Computed values

## ordered Ge0.125Si0.875 (space group R3), +0.8% (0001) biaxial strain
PBE results
remark: doubtful
electronic density of states near the Fermi level (within about 0.2 eV): 0.094 states/eV per atom

## rock-salt CsCl (space group Fm-3m)
PBE results
computed bandgap: 5.04 eV
experiment: CsCl (CsCl type, Pm-3m): band gap = 8.3 eV (mostly low-temperature values)